DFT results

ωB97X-D3(BJ) gives gaseous WH2Cl4 (name: tetrachlorodihydridotungsten) a largest Cl-W-H angle of 142 degrees and a H-W-H angle of 61 degrees.